According to r2SCAN+U, Ca4Fe2Ti2O11 [Cc, no. 9] has a calculated min. direct gap of 2.01 eV.

At the HSE level, K2SnGeF6 [R3, no. 146] shows a calculated min. direct gap of 5.40 eV.